compound & symmetry & system & functional & remark & result \\
\hline
YV$_{2}$Ga$_{2}$ & I4/mmm & at 5 gigapascals & HISS & - & calculated band gap 0.00 eV \\
ordered SnPtS$_{3}$Te$_{0.5}$Se$_{0.5}$ & Cm & - & vdW-DF2 & - & volume 25.1 Å³ per atom \\
NiAgTe & F-43m & - & PET-OMat-S (machine-learned potential) & - & lowest optical phonon at the zone centre (negative if imaginary) 107.9 cm⁻¹ \\
AgCu$_{2}$AuSn$_{2}$ & I4mm & - & HISS+SOC & - & calculated band gap 0.00 eV \\
Y8Si5C & I-4 & +2.4% biaxial strain in the (001) plane, other dimensions held & r²SCAN & - & mean distance to the nearest neighbour 2.764 Å; shortest distance from Y to its first shell of neighbours 2.585 Å; longest distance from Y to its first shell of neighbours 3.670 Å \\
SrCuF$_{4}$ & I4/mcm & - & PBEsol & without LO-TO splitting & top optical phonon 486 cm⁻¹ \\
CaZnW$_{2}$O$_{8}$ & I$\bar{4}$ & - & HISS & - & highest zone-centre vibration of the computed cell 971.3 cm⁻¹ \\
Ba$_{2}$RuH$_{6}$ & Fm$\bar{3}$m & - & PET-OMat-S (machine-learned potential) & without LO-TO splitting & top optical phonon 1708 cm⁻¹ \\
Sr2TiAlO6 & Fm-3m & - & MACE-MPA-0 (machine-learned potential) & - & longitudinal speed of sound in a polycrystal 7.220 km/s; transverse speed of sound in a polycrystal 3.954 km/s; elastic Debye temperature 576.4 K \\
AlBF$_{4}$ & I$\bar{4}$2m & - & HSE06 & doubtful: two programs disagree under PBEsol & volume 16.4 Å³ per atom \\
Pd$_{2}$P$_{4}$S$_{11}$O & P2 & - & WC & doubtful: it includes the strain energy of another functional's geometry & energy of formation -0.31 eV per atom \\
Al4NP2As & P-4m2 & - & HSE06 & doubtful & hole mass (harmonic mean over directions) 0.343 m_e \\
Ti$_{6}$Cd$_{2}$Cu & Fmmm & - & HSE06 & - & density of states within about 0.4 eV of the Fermi level 0.434 states/eV per atom; highest zone-centre vibration of the computed cell 310.9 cm⁻¹ \\
Ta$_{4}$W$_{5}$ & P$\bar{3}$m1 & - & PBEsol & - & bulk modulus 269 GPa \\
W2SnMoS8 & P3m1 & - & rVV10 & - & volume 19.6 Å³ per atom \\
Ti$_{6}$ZnTe$_{2}$ & P$\bar{6}$2m & - & PBEsol & - & bulk modulus 124 GPa \\